Calculated properties

An O atom (bonded to 1 Ga and 2 Zn; 3.74 Å from the defect) at an O vacancy (charge 0; the missing O was bonded to 1 Ga and 2 Zn; nearest metals Zn at 1.8 Å, Zn at 2.4 Å, Ga at 3.5 Å, Zn at 3.6 Å and Zn at 3.6 Å) in amorphous InGaZnO4 was studied in LAK on r²SCAN geometries (remark: such values missed their lab check; a learned potential made the glass; it may ionize in a larger cell; includes a lasting rearrangement of the glass), where its quadrupole coupling C_Q of ¹⁷O equals -3.77 MHz.